According to DFT-PBEsol, trigonal HgAlSCl [P3m1, #156] (remark: doubtful: it relaxed to a cell whose proportions differ from the given one's by over 8%) has a bulk modulus B0 of 16 GPa. According to r2SCAN+rVV10, monoclinic CrAsS₄ [C2/m, #12] has a bulk modulus B0 of 33 GPa. According to DFT-r2SCAN, Ag3AuSb4Te4 [Cm] has a bulk modulus B0 of 29 GPa. According to DFT-HSE06, tetragonal Zr₄GaCo [I422, #97] has a bulk modulus B0 of 121 GPa. At the DFT-PBEsol level, tetragonal Ti₅CrRh₄ [P4/mmm, #123] shows a bulk modulus B0 of 202 GPa. At the DFT-r2SCAN level, orthorhombic Ti₃NbAl₆Pt₆ [Pmm2, #25] shows a bulk modulus B0 of 172 GPa. At the DFT-PBEsol level, cubic Co₂Al₃Si [Fd-3m, #227] shows a bulk modulus B0 of 162 GPa. According to DFT-PBEsol, trigonal Ga₂Al₆N₇P [P3m1, #156] has a bulk modulus B0 of 171 GPa. According to DFT-PBEsol, hexagonal Sc₃Zn₄Sn₂ [P-62m, #189] has a bulk modulus B0 of 87 GPa. According to DFT-PBEsol, cubic Mn₂FeAs [F-43m, #216] has a bulk modulus B0 of 236 GPa. At the MACE-MPA-0 (machine-learned potential) level, tetragonal LaAgO [P4/nmm, #129] shows a bulk modulus B0 of 53 GPa. At the DFT-PBEsol level, tetragonal IrNi₃CuAl₅ [P4mm, #99] shows a bulk modulus B0 of 176 GPa. According to DFT-r2SCAN, LiAgGa2S4 [I-4] has a bulk modulus B0 of 57 GPa. At the PET-MAD-S 1.6 (machine-learned potential) level, cubic RhPdZnGa [F-43m, #216] shows a bulk modulus B0 of 167 GPa. At the DFT-PBEsol level, trigonal Mg₃IrCu₂ [P-3m1, #164] shows a bulk modulus B0 of 98 GPa. According to DFT-PBEsol, tetragonal ZrTiPd [I4mm, #107] has a bulk modulus B0 of 143 GPa.